Simulation summary

a-InGaZnO4 (low density, 4.75 g/cc), O atom (bonded to 2 In and 1 Zn; 3.00 Å from the defect) at interstitial H (charge -1; as H on metal; nearest metals Zn at 1.7 Å, In at 1.8 Å, Zn at 2.9 Å, In at 3.2 Å and Ga at 3.3 Å) by DFT (r2SCAN) (remark: such values missed their lab check; a learned potential made the glass; usually not the lowest form at this charge) => electric quadrupole coupling constant C_Q of the O-17 nucleus -3.78 MHz, EFG asymmetry parameter η 0.83